compound & method & remark & energy required to break the bond at T = 0 K [eV] \\
\hline
gas-phase dissociation Cu(PMe3) → Cu + PMe3 & B2GP-PLYP-D3(BJ)//ωB97X-D3(BJ) & not checked against measurements & 0.90 \\
the gas-phase dissociation SnH2(AsH3) → SnH(AsH3) + H & r2SCAN-D4//ωB97X-D3(BJ) & not checked against measurements & 2.59 \\
the gas-phase dissociation MoSCl → MoS + Cl & B2GP-PLYP-D3(BJ)//ωB97X-D3(BJ) & not checked against measurements & 4.57 \\
removal of one chlorine atom from an isolated IrFCl₃ molecule to leave IrFCl₂ & PBE0-D3(BJ)//ωB97X-D3(BJ) & not checked against measurements & 2.52 \\